| Formula | Space group | System | Theory | Remark | Electron band mass [m0] |
|---|---|---|---|---|---|
| cubic Ir4 Li3 Na1 Sn4 Ti4 | P-43m | - | r2SCAN | - | 0.84 |
| rhombohedral As1 Ga4 In1 P4 | R3m | - | r2SCAN | - | 0.11 |
| cubic Ba4 Se3 Te1 | Im-3m | - | LDA | - | 0.23 |
| rhombohedral Ca2 O6 Pb1 Zr1 | R3 | - | r2SCAN | - | 0.71 |
| monoclinic Bi1 Te4 Tl5 | C2/m | - | r2SCAN+SOC | doubtful: the gap is so narrow that the bands may be inverted | 0.18 |
| InCdTiCl6 | P312 | - | r2SCAN | doubtful | 2.89 |
| tetragonal As1 O8 Sc1 V1 Y1 | I-4m2 | - | mBEEF | - | 2.46 |
| monoclinic Ga5 In3 S4 Se4 | Pm | atomically thin sheet, 1-layer-thick film | rVV10 | - | 0.20 |
| triclinic Ga1 Se2 | P-1 | - | r2SCAN+D3(BJ) | - | 0.30 |
| monoclinic Al2 Ga3 In1 P6 | C2 | - | r2SCAN | doubtful | 0.38 |
| monoclinic Al5 As1 P4 | Cm | - | PBEsol | doubtful | 0.31 |
| CsRb2K2LiBi2 | R-3m | - | HSE06 | - | 0.12 |
| Ba2SrLa4O9 | R3 | - | r2SCAN | - | 0.62 |
| triclinic Al1 Cd1 Cl4 | P-1 | - | LDA | - | 0.72 |
| trigonal Li1 Na1 S4 Ta2 | P-3m1 | - | r2SCAN | - | 0.53 |
| AsNO | Cc | - | mBJ | - | 0.77 |
| SnPb2O4 | P1 | - | mBJ | - | 0.91 |
| monoclinic Mg1 O6 Zn5 | C2/m | - | LDA | - | 0.21 |
| Li2TeF6 | P312 | - | LDA | - | 1.49 |
| trigonal Ba2 O9 Pb1 Sr1 Zr2 | P-3m1 | - | PBEsol | - | 0.65 |
| Ge2AlTaO6 | R3 | - | r2SCAN+rVV10 | - | 1.84 |
| trigonal Cs1 Fe1 H6 Mg1 Rb1 | P3m1 | - | SG4 | doubtful | 2.21 |
| triclinic O8 P2 Zn3 | P-1 | - | r2SCAN | - | 0.43 |
| ZnVO3 | P-1 | - | r2SCAN+rVV10 | doubtful | 4.42 |
| Bi5AsSb2Se4Te8 | Pm | - | rev-vdW-DF2 | - | 0.21 |
| monoclinic Al3 As1 In1 Sb3 | Cm | - | r2SCAN+SOC | - | 0.12 |
| orthorhombic Bi1 F1 S1 | Pnma | atomically thin sheet, 2L | r2SCAN+D3(BJ) | - | 0.35 |
| triclinic Cd4 S4 Se1 Zn1 | P1 | - | r2SCAN | - | 0.15 |
| rhombohedral H3 Li1 Mg1 | R-3 | - | rMGGAC | - | 0.52 |
| monoclinic Ge1 Sb1 Se1 | C2/m | - | r2SCAN+D3(BJ) | doubtful: the gap is so narrow that the bands may be inverted | 0.44 |
| monoclinic Ac1 H1 O2 | P2_1 | - | PBEsol | - | 0.37 |
| orthorhombic Au4 K4 S7 Se1 | Imm2 | - | PBEsol | - | 0.65 |